Simulation summary

Crystal  Symmetry  Theory  Remark  Residual resistivity per at.% of excess Au (dilute limit, with Au on Al's site as the compensating defect) [μΩ cm]  Residual resistivity per at.% of excess Al (dilute limit, with Al on Au's site as the compensating defect) [μΩ cm]
cubic purple gold  Fm-3m, cubic  RPBE + defect scattering theory  not checked against measurements; spin-orbit coupling would change it  4.50  2.26